Calculated properties

Task: estimate the HSEsol result for Ca2Ir3Sn intermetallic [R-3m, no. 166].
Answer: density of electronic states g(E) within roughly 0.2 eV on either side of the Fermi level 0.494 states/eV per atom

Q: What does LDA give for YPdAl5 intermetallic [P4/mmm, no. 123] (+1% uniaxial strain parallel to [100])?
A: The density of electronic states g(E) within roughly 0.2 eV on either side of the Fermi level is 0.318 states/eV per atom.

Task: estimate the r²SCAN result for NiCuIn2Bi4 [P3m1] (on the lattice of AuCuIn2Bi4).
Answer: density of electronic states g(E) within roughly 0.2 eV on either side of the Fermi level 0.627 states/eV per atom

Q: What does vdW-DF-C09 give for TaZr2C [Cmmm]?
A: The density of electronic states g(E) within roughly 0.2 eV on either side of the Fermi level is 0.570 states/eV per atom and the mean Fermi speed is 3.687 10⁵ m/s.

Q: What does TPSS give for the iron iridium silicide FeIr4Si2 [R-3m, no. 166]?
A: The density of electronic states g(E) within roughly 0.2 eV on either side of the Fermi level is 0.341 states/eV per atom, the DOS spin polarization near EF is -3.86 % and the maximum spin magnetic moment on a single atom is 3.044 μB.

Q: What does PBEsol give for the silver titanium bismuth telluride AgTiBi2Te4 [P2/m, no. 10] (at p = 2 GPa) (remark: doubtful)?
A: The density of electronic states g(E) within roughly 0.2 eV on either side of the Fermi level is 0.620 states/eV per atom.

Q: What does TPSS give for eta2-AlCu [C2/m, no. 12] (+1.5% (001) biaxial strain)?
A: The density of electronic states g(E) within roughly 0.2 eV on either side of the Fermi level is 0.210 states/eV per atom.

Q: What does SCAN give for Pd2Pb intermetallic [P63/mmc, no. 194]?
A: The density of electronic states g(E) within roughly 0.2 eV on either side of the Fermi level is 0.478 states/eV per atom.

Task: estimate the PBEsol result for ScTa2Ga4 intermetallic [I4/mmm, no. 139].
Answer: density of electronic states g(E) within roughly 0.2 eV on either side of the Fermi level 0.389 states/eV per atom, Voigt–Reuss–Hill shear modulus 80.03 GPa, isotropic Young's modulus in the Voigt–Reuss–Hill (VRH) scheme 201.3 GPa, C11 213.5 GPa, C12 118.7 GPa and C13 78.06 GPa

Q: What does PBEsol give for NbO [P4/nmm]?
A: The density of electronic states g(E) within roughly 0.2 eV on either side of the Fermi level is 0.706 states/eV per atom and the mean Fermi speed is 3.492 10⁵ m/s.

Task: estimate the r²SCAN result for ScNi2 intermetallic [Fd-3m, no. 227] (-2% uniaxial strain parallel to [001]).
Answer: density of electronic states g(E) within roughly 0.2 eV on either side of the Fermi level 0.675 states/eV per atom, E_strained − E_unstrained 2.240 meV per atom and tension-positive uniaxial stress -2.667 GPa

Task: estimate the r²SCAN result for the tantalum platinum sulfide TaPtS4 [P2/m, no. 10].
Answer: density of electronic states g(E) within roughly 0.2 eV on either side of the Fermi level 0.549 states/eV per atom